r2SCAN + spin-orbit coupling gives Ba2InBiO (P21/m) a spin-orbit-induced spin splitting in the valence band of 0.00 meV, a spin-splitting parameter α of the valence band of 0.00 eV Å, a spin-splitting energy ΔE (CB) of 0.00 meV and a spin-splitting parameter α of the conduction band of 0.00 eV Å.
r2SCAN + spin-orbit coupling gives Rb2ScF5 (C2/m) a spin-orbit-induced spin splitting in the valence band of 0.00 meV, a spin-splitting parameter α of the valence band of 0.00 eV Å, a spin-splitting energy ΔE (CB) of 0.00 meV and a spin-splitting parameter α of the conduction band of 0.00 eV Å.
r2SCAN + spin-orbit coupling predicts that SrBiGaO4 (strontium bismuth gallium oxide) (Cmcm) has a spin-orbit-induced spin splitting in the valence band of 0.00 meV, a spin-splitting parameter α of the valence band of 0.00 eV Å, a spin-splitting energy ΔE (CB) of 0.00 meV and a spin-splitting parameter α of the conduction band of 0.00 eV Å.
r2SCAN + spin-orbit coupling predicts that NaSeO2Cl (P21/m) has a spin-orbit-induced spin splitting in the valence band of 0.00 meV, a spin-splitting parameter α of the valence band of 0.00 eV Å, a spin-splitting energy ΔE (CB) of 0.00 meV and a spin-splitting parameter α of the conduction band of 0.00 eV Å.
r2SCAN + spin-orbit coupling gives Cs2SnO2 (cesium tin oxide) (P212121) a spin-orbit-induced spin splitting in the valence band of 0.00 meV, a spin-splitting parameter α of the valence band of 0.06 eV Å, a spin-splitting energy ΔE (CB) of 58 meV and a spin-splitting parameter α of the conduction band of 0.44 eV Å.
r2SCAN + spin-orbit coupling gives CsK2Au3As2 (cesium potassium gold arsenide) (R-3m) a spin-orbit-induced spin splitting in the valence band of 0.00 meV, a spin-splitting parameter α of the valence band of 0.00 eV Å, a spin-splitting energy ΔE (CB) of 0.00 meV and a spin-splitting parameter α of the conduction band of 0.00 eV Å.
r2SCAN + spin-orbit coupling predicts that C8H12FeK2N12 (R-3) has a spin-orbit-induced spin splitting in the valence band of 0.00 meV, a spin-splitting parameter α of the valence band of 0.00 eV Å, a spin-splitting energy ΔE (CB) of 0.00 meV and a spin-splitting parameter α of the conduction band of 0.00 eV Å.
r2SCAN + spin-orbit coupling gives starkeyite (MgSO4·4H2O) a spin-orbit-induced spin splitting in the valence band of 0.00 meV, a spin-splitting parameter α of the valence band of 0.00 eV Å, a spin-splitting energy ΔE (CB) of 0.00 meV and a spin-splitting parameter α of the conduction band of 0.00 eV Å.